DFT results

Al₂AsP (P4̄m2), uniaxial strain ∥ [001]: -1.5% by PBE+D3(BJ) → calculated smallest direct gap 1.340 eV
rock-salt MgS (Fm3̄m), -1.5% equibiaxial strain in (001) by PBE → calculated smallest direct gap 3.719 eV
CsSrBrCl2 (P4/mmm) by PBE → calculated smallest direct gap 4.829 eV
SrBrI, sheet by PBE → calculated smallest direct gap 4.464 eV